Simulation summary

According to MACE-MPA-0 (machine-learned potential), Au2 Pd1 Sn1 in I-4m2, #119 has a heat of formation of -0.21 eV per atom.
According to DFT-LDA, K2 Li1 Sb1 in R3m, #160 has a heat of formation of -0.49 eV per atom.
At the r²SCAN level, Sr2CdS3 in Immm shows a heat of formation of -1.86 eV per atom.
At the MACE-MPA-0 (machine-learned potential) level, Sb2 Sc1 in I4/mcm, #140 shows a heat of formation of -0.56 eV per atom.
According to r²SCAN, Ni2 Si2 Ta1 Ti1 in Amm2, #38 has a heat of formation of -0.36 eV per atom.
According to GGA-PBEsol, In5Ga2As7 in I-4m2 has a heat of formation of -0.21 eV per atom.
At the BEEF-vdW level, Cu1 Rh2 W1 in I4/mmm, #139 shows a heat of formation of -0.13 eV per atom.
At the SevenNet-0 (machine-learned potential) level, Cu5 Sc1 in F-43m, #216 shows a heat of formation of -0.18 eV per atom.
At the HSE level, Hg1 Pb2 S1 Se2 in Imm2, #44 shows a heat of formation of -0.40 eV per atom.
According to HSE, Ag1 C1 Ta1 Ti1 in R3m, #160 (remark: doubtful: it includes the strain energy of another functional's geometry) has a heat of formation of -0.46 eV per atom.
At the PET-OMat-S (machine-learned potential) level, Ag3CuAl2 in P3m1 shows a heat of formation of 0.03 eV per atom.
At the GAM level, LuVO4 (lutetium orthovanadate) in Cmcm, #63 (remark: doubtful: it includes the strain energy of another functional's geometry) shows a heat of formation of -2.56 eV per atom.
At the r²SCAN level, Ag1 Sb1 Sn1 in Amm2, #38 shows a heat of formation of 0.16 eV per atom.
According to r2SCAN+SOC, CdPb3Sn2Se4Te2 in C2 (remark: doubtful: it includes the strain energy of another functional's geometry) has a heat of formation of -0.45 eV per atom.
According to r2SCAN+D3(BJ), BaSrScSbO6 in F-43m has a heat of formation of -3.01 eV per atom.
According to r²SCAN, ordered PbS0.5Se0.5 in R-3m, #166 has a heat of formation of -0.68 eV per atom.
According to PET-OMAD-S (machine-learned potential), HfZrN2 in Pmma has a heat of formation of -1.92 eV per atom.
At the GGA-PBEsol level, Mo1 Pd1 in Pmma, #51 shows a heat of formation of -0.05 eV per atom.
According to DFT-LDA, Ge1 Pd1 S2 Se1 in C2/m, #12 (remark: doubtful: it includes the strain energy of another functional's geometry) has a heat of formation of -0.38 eV per atom.
According to HSE, TaNi6Si4 in P-6m2 has a heat of formation of -0.57 eV per atom.
At the r2SCAN+D3(BJ) level, Al2 F8 Mg1 in C2/m, #12 (remark: doubtful) shows a heat of formation of -3.73 eV per atom.
According to PET-OMat-S+D3(BJ) (machine-learned potential), Cd1 Mg1 S1 Se1 in Pc, #7 has a heat of formation of -0.92 eV per atom.
According to GGA-PBEsol, Ni5 Ti1 in Cmmm, #65 has a heat of formation of -0.32 eV per atom.
According to HSE, In1 Mg2 Sr1 in F-43m, #216 has a heat of formation of -0.19 eV per atom.
According to r2SCAN+D3(BJ), Ag2 Ba1 S4 Si1 in I222, #23 (remark: doubtful: it includes the strain energy of another functional's geometry) has a heat of formation of -1.12 eV per atom.
According to r²SCAN, PbBi2O4 in R-3m (remark: doubtful: it includes the strain energy of another functional's geometry) has a heat of formation of -1.17 eV per atom.
At the rVV10 level, Co1 F1 S1 in P3m1, #156 shows a heat of formation of -1.17 eV per atom.
According to r2SCAN+SOC, In5P3As2 in C2 has a heat of formation of -0.38 eV per atom.
According to PET-OMat-S+D3(BJ) (machine-learned potential), Be3 Cd1 Se1 Te3 in Amm2, #38 has a heat of formation of -0.37 eV per atom.
At the r2SCAN+rVV10 level, Bi2 Se2 Sn1 Te2 in R3m, #160 shows a heat of formation of -0.32 eV per atom.
At the r²SCAN level, Ni2AuZn in Cmmm shows a heat of formation of -0.05 eV per atom.
At the LAK level, Al1 Ga1 In2 S1 Se1 Te2 in Cm, #8 (remark: doubtful: it includes the strain energy of another functional's geometry) shows a heat of formation of -0.58 eV per atom.